Compound; Symmetry; Theory; Result
Ti7Ta8RuC16; P-1, triclinic; r2SCAN; theoretical bandgap 0.00 eV
Sr3Ta2O8; C2/c; an optimally tuned hybrid (PBE-based); "tuned percentage of short-range HF exchange 26.4 %; ⟨r²⟩ − ⟨r⟩² of the Wannier function used for tuning 1.19 Å²"